{"formula": "La3Ir2Ga2", "sg": "Pbcm", "xc": "r2SCAN", "volume [Å³/atom]": 23.6}
{"formula": "FeCo4Pt5", "sg": "Pmmm", "xc": "r2SCAN", "plasma frequency [eV]": 6.25, "rms Fermi velocity [×10⁵ m/s]": 5.68, "resistivity times mean free path [×10⁻¹⁶ Ω m²]": 9.32, "lowest plasma frequency [eV]": 5.86, "highest plasma frequency [eV]": 6.82, "resistivity times mean free path along best axis [×10⁻¹⁶ Ω m²]": 7.03}
{"formula": "Y5AlSe4", "sg": "I4/m", "xc": "r2SCAN", "colour CIELAB (L*)": 66, "colour CIELAB (a*)": 2, "colour CIELAB (b*)": 2, "colour CIELAB (C*)": 3}
{"formula": "Na2MgUS4", "sg": "P2/m", "xc": "r2SCAN", "hole mass (along b) [m_e]": 0.62}
{"formula": "BaMgSe2", "sg": "Cmcm", "xc": "r2SCAN+rVV10", "mean Bader basin volume (Ba) [Å³]": 27.9, "mean Bader basin volume (Mg) [Å³]": 6.6, "mean Bader basin volume (Se) [Å³]": 41.5}
{"formula": "Sc2CoAu", "sg": "P4/mmm", "xc": "r2SCAN", "shear modulus [GPa]": 53.7, "Young's modulus [GPa]": 139, "Poisson ratio": 0.29, "density [g/cm³]": 8.20, "hydrostatic bulk modulus [GPa]": 110, "universal anisotropy index": 0.01}
{"formula": "NiC4O4·6H2O", "sg": "P21/c", "xc": "r2SCAN+U+rVV10", "effective density of valence states at 300 K [per cm³]": 2.5e+20, "distance to the next valence band of its spin [eV]": 0.00, "distance to the valence top of the other spin [eV]": 0.37}
{"formula": "Ba8RhAu2Sb", "sg": "P2/m", "xc": "r2SCAN", "electrons per atom (filled shells, Ba 5p)": 6.0, "band centre from the Fermi level (filled shells, Ba 5p) [eV]": -14.38, "electrons per atom (filled shells, Rh 4d)": 9.1, "band centre from the Fermi level (filled shells, Rh 4d) [eV]": -1.80, "electrons per atom (filled shells, Au 5d)": 9.9, "band centre from the Fermi level (filled shells, Au 5d) [eV]": -4.70}
{"formula": "Ba3GaS4Br", "sg": "Pnma", "xc": "r2SCAN+rVV10", "gap slope with pressure [meV/GPa]": -1.4, "theoretical gap slope with log volume [eV]": 0.06, "theoretical least direct gap slope with log volume [eV]": 0.06, "hydrostatic bulk modulus [GPa]": 44.3}
{"formula": "SrSn2Te3", "sg": "P-3m1", "xc": "r2SCAN+rVV10", "elastic constant (C11) [GPa]": 74.4, "elastic constant (C12) [GPa]": 18.5, "elastic constant (C13) [GPa]": 32.8, "elastic constant (C33) [GPa]": 65.9, "elastic constant (C44) [GPa]": 41.3, "elastic constant (C14) [GPa]": 18.3}
{"formula": "SrAg4Au", "sg": "F-43m", "xc": "r2SCAN", "formation energy [eV/atom]": -0.22}
{"formula": "La3Rh8Sn", "sg": "R3m", "xc": "r2SCAN", "volume [Å³/atom]": 18.3}